Computed values

r2SCAN+rVV10 run on (11-23) hexagonal TiNb3Te6 surface in P6322 finished: surface formation energy = 0.94 J/m^2
r2SCAN+rVV10 run on NbSe3 in P21/m, (100) surface finished: surface formation energy = 0.33 J/m^2
r²SCAN run on (10-17) rhombohedral ScZrTa4C4 surface in R-3m finished: surface formation energy = 2.56 J/m^2
r²SCAN run on (010) monoclinic LiGaGeSiN4 surface in Pc finished: surface formation energy = 1.98 J/m^2
r2SCAN+rVV10 run on (11-20) rhombohedral Zn2InAlSeS4 surface in R3m finished: surface formation energy = 0.58 J/m^2
r²SCAN run on (100) cubic Sc3ZrIr4BiSb3 surface in P-43m finished: surface formation energy = 1.39 J/m^2
r²SCAN run on (331) cubic MgMnNi4 surface in F-43m finished: surface formation energy = 2.00 J/m^2
r²SCAN run on (210) cubic MgZrCu4 surface in F-43m finished: surface formation energy = 1.82 J/m^2
r2SCAN+rVV10 run on (0001) trigonal SnGeTe3 surface in P-31m finished: surface formation energy = 0.17 J/m^2
r²SCAN run on (321) cubic PtBe surface in P213 finished: surface formation energy = 1.92 J/m^2
r²SCAN run on (131) orthorhombic Nb3SiC surface in Cmcm finished: surface formation energy = 2.39 J/m^2
r²SCAN run on (10-14) rhombohedral Li6Mn2ON2S surface in R3m finished: surface formation energy = 0.49 J/m^2
r2SCAN+rVV10 run on SrI2 in Pbca, (111) surface finished: surface formation energy = 0.31 J/m^2
r²SCAN run on Fe2NiGa4 in I4/mmm, (211) surface finished: surface formation energy = 1.55 J/m^2
r²SCAN run on (10-11) rhombohedral Y2Mn3Si surface in R-3m finished: surface formation energy = 1.55 J/m^2
r²SCAN run on (10-11) hexagonal Sc3Co3GaGe2 surface in P-62m finished: surface formation energy = 1.80 J/m^2
r²SCAN run on (311) cubic TmFeRh2 surface in Fm-3m finished: surface formation energy = 1.73 J/m^2
r²SCAN run on NbCr2C2 in Cmcm, (131) surface finished: surface formation energy = 2.12 J/m^2
r²SCAN run on (10-10) hexagonal Mn2GaC surface in P63/mmc finished: surface formation energy = 1.44 J/m^2
r²SCAN run on Al6WO12 in R-3, (0001) surface finished: surface formation energy = 1.51 J/m^2
r²SCAN run on (001) monoclinic Hf3Te surface in C2/m finished: surface formation energy = 0.06 J/m^2
r²SCAN run on MnFe2 in I4/mmm, (100) surface finished: surface formation energy = 2.09 J/m^2
r²SCAN run on (100) cubic MgZn7Co16S32 surface in P-43m, no spin finished: surface formation energy = 0.96 J/m^2
r²SCAN run on (211) cubic MnGa4 surface in Im-3m finished: surface formation energy = 1.23 J/m^2